Computed values

LAK on r2SCAN geometries predicts that an O atom (bonded to 4 In; 3.71 Å from the defect) at an O vacancy (charge 0; the missing O was bonded to 1 In and 2 Ga; nearest metals Ga at 1.5 Å, In at 1.7 Å, Ga at 2.9 Å, In at 3.0 Å and Zn at 3.2 Å) in a-In–Ga–Zn–O with cation ratio In:Ga:Zn = 4:2:3 (remark: such values missed their lab check; a learned potential made the glass) has an electric quadrupole coupling constant C_Q of the O-17 nucleus of -2.28 MHz. LAK on r2SCAN geometries gives an O atom (bonded to 1 In and 2 Ga at 1.86 to 2.17 Å) in a-In–Ga–Zn–O with cation ratio In:Ga:Zn = 3:2:1 (defect-free, quenched sample 1) (remark: such values missed their lab check; a learned potential made the glass) an electric quadrupole coupling constant C_Q of the O-17 nucleus of 4.89 MHz. LAK on r2SCAN geometries predicts that an O atom (bonded to 2 In and 1 Zn; 2.80 Å from the defect) at an O vacancy holding two H (charge +2; as one H on metal and a hydroxyl; the missing O was bonded to 2 In and 1 Ga; nearest metals Ga at 1.8 Å, In at 2.2 Å, In at 2.4 Å, Ga at 3.4 Å and Zn at 3.5 Å) in a-In–Ga–Zn–O with cation ratio In:Ga:Zn = 3:1:2 (remark: such values missed their lab check; a learned potential made the glass) has an electric quadrupole coupling constant C_Q of the O-17 nucleus of 4.71 MHz. LAK on r2SCAN geometries predicts that an O atom (bonded to 1 In and 2 Ga; 3.81 Å from the defect) at interstitial H (charge -1; as a hydroxyl; nearest metals Ga at 2.3 Å, Ga at 2.5 Å, In at 2.7 Å, In at 2.9 Å and Ga at 2.9 Å) in amorphous InGaZnO4 (cooled at 3 K/ps) (remark: such values missed their lab check; a learned potential made the glass; it may ionize in a larger cell; metals trap two of the electrons, and in HSE06 such forms are almost never as stable as charge +1; includes a lasting rearrangement of the glass) has an electric quadrupole coupling constant C_Q of the O-17 nucleus of 5.39 MHz. r2SCAN gives an O atom (bonded to 1 In, 1 Ga and 2 Zn; 3.81 Å from the defect) at an O vacancy (charge +2; the missing O was bonded to 2 In and 2 Zn; nearest metals In at 2.0 Å, Zn at 2.4 Å, In at 2.5 Å, Zn at 3.2 Å and Zn at 3.3 Å) in a-In–Ga–Zn–O with cation ratio In:Ga:Zn = 1:1:2 (remark: such values missed their lab check; a learned potential made the glass; includes a lasting rearrangement of the glass) an electric quadrupole coupling constant C_Q of the O-17 nucleus of 2.66 MHz and a ηQ of 0.35. LAK on r2SCAN geometries gives an O atom (bonded to 2 In and 2 Ga at 1.87 to 2.38 Å) in a-InGaO (In:Ga = 1:2) (defect-free, quenched sample 2) (remark: such values missed their lab check; a learned potential made the glass) an electric quadrupole coupling constant C_Q of the O-17 nucleus of 2.64 MHz. HSE06 on r2SCAN geometries gives an O atom (bonded to 1 In and 2 Zn; to 1 In and 3 Zn without the defect; 3.70 Å from the defect) at interstitial H (charge -1; as a hydroxyl; nearest metals Zn at 2.7 Å, In at 2.7 Å, In at 2.8 Å, Zn at 2.8 Å and In at 3.0 Å) in amorphous In-Zn oxide (In:Zn = 1:1) (remark: such values missed their lab check; a learned potential made the glass; it may ionize in a larger cell; metals trap two of the electrons, and in HSE06 such forms are almost never as stable as charge +1; includes a lasting rearrangement of the glass) an electric quadrupole coupling constant C_Q of the O-17 nucleus of 3.78 MHz. LAK on r2SCAN geometries predicts that an O atom (bonded to 1 In and 2 Ga; 3.67 Å from the defect) at an O vacancy (charge 0; the missing O was bonded to 1 In and 2 Ga; nearest metals Ga at 1.6 Å, In at 1.6 Å, Ga at 2.7 Å, Ga at 3.0 Å and In at 3.2 Å) in a-InGaO (In:Ga = 1:1) (remark: such values missed their lab check; a learned potential made the glass) has an electric quadrupole coupling constant C_Q of the O-17 nucleus of 4.80 MHz. r2SCAN predicts that an O atom (bonded to 2 Ga and 1 Zn; 2.87 Å from the defect) at an O vacancy holding one H (charge +1; as H on metal; the missing O was bonded to 1 In, 1 Ga and 2 Zn; nearest metals Ga at 1.7 Å, Zn at 2.1 Å, Zn at 2.3 Å, In at 2.8 Å and Ga at 3.5 Å) in a-In–Ga–Zn–O with cation ratio In:Ga:Zn = 1:3:2 (remark: such values missed their lab check; a learned potential made the glass) has an electric quadrupole coupling constant C_Q of the O-17 nucleus of 4.10 MHz and a ηQ of 0.22. r2SCAN predicts that an O atom (neighbours Zn at 2.02 Å (which has 4 O), Zn at 2.06 Å (4 O), Zn at 2.08 Å (4 O), In at 2.13 Å (5 O); 2.32 Å from the defect) at an O vacancy (charge +2; the missing O was bonded to 3 In and 2 Zn; nearest metals Zn at 2.2 Å, In at 2.4 Å, In at 2.4 Å, Zn at 2.4 Å and In at 2.6 Å) in amorphous In-Zn oxide (In:Zn = 1:2) (remark: such values missed their lab check; a learned potential made the glass) has an electric quadrupole coupling constant C_Q of the O-17 nucleus of 3.48 MHz and a ηQ of 0.49. LAK on r2SCAN geometries predicts that an O atom (bonded to 1 In, 1 Ga and 2 Zn; 3.09 Å from the defect) at interstitial H (charge -1; as H on metal; nearest metals Ga at 1.6 Å, Zn at 2.1 Å, Ga at 2.7 Å, Ga at 3.1 Å and Ga at 3.2 Å) in a-In–Ga–Zn–O with cation ratio In:Ga:Zn = 1:2:1 (remark: such values missed their lab check; a learned potential made the glass; usually not the lowest form at this charge; includes a lasting rearrangement of the glass) has an electric quadrupole coupling constant C_Q of the O-17 nucleus of -1.85 MHz. LAK on r2SCAN geometries gives an O atom (bonded to 4 Zn; 3.38 Å from the defect) at interstitial H (charge -1; as a hydroxyl; nearest metals Zn at 2.4 Å, Zn at 2.4 Å, Zn at 2.6 Å, Zn at 2.6 Å and Zn at 2.7 Å) in a-GaZnO (Ga:Zn = 1:5) (remark: such values missed their lab check; a learned potential made the glass; metals trap two of the electrons, and in HSE06 such forms are almost never as stable as charge +1; includes a lasting rearrangement of the glass) an electric quadrupole coupling constant C_Q of the O-17 nucleus of -0.86 MHz. r2SCAN predicts that an O atom (bonded to 3 Ga at 1.82 to 1.91 Å) in amorphous In-Ga-Zn oxide (In:Ga:Zn = 2:2:1) (defect-free, quenched sample 5) (remark: such values missed their lab check; a learned potential made the glass; the sign means little, as η is near 1) has an electric quadrupole coupling constant C_Q of the O-17 nucleus of -2.58 MHz and a ηQ of 0.94. HSE06 on r2SCAN geometries predicts that an O atom (bonded to 2 In and 1 Ga at 1.93 to 2.10 Å) in amorphous In-Ga oxide (In:Ga = 3:1) (defect-free, quenched sample 2) (remark: such values missed their lab check; a learned potential made the glass) has an electric quadrupole coupling constant C_Q of the O-17 nucleus of 2.90 MHz. r2SCAN gives an O atom (bonded to 2 In and 2 Zn at 1.92 to 2.20 Å) in amorphous In-Zn oxide (In:Zn = 1:5) (defect-free, quenched sample 1) (remark: such values missed their lab check; a learned potential made the glass) an electric quadrupole coupling constant C_Q of the O-17 nucleus of -2.84 MHz and a ηQ of 0.88. HSE06 on r2SCAN geometries predicts that an O atom (bonded to 3 Ga; 3.32 Å from the defect) at interstitial H (charge +1; as a hydroxyl; nearest metals Ga at 2.4 Å, Ga at 2.5 Å, In at 2.5 Å, Ga at 2.8 Å and Ga at 2.9 Å) in a-InGaO (In:Ga = 1:5) (remark: such values missed their lab check; a learned potential made the glass) has an electric quadrupole coupling constant C_Q of the O-17 nucleus of 4.12 MHz.